First-principles data

1. KNa4CuO2Se (space group P4/mmm, #123), ε_[001] = +1.5%, uniaxial: LDA cell volume per atom 20 Å^3/atom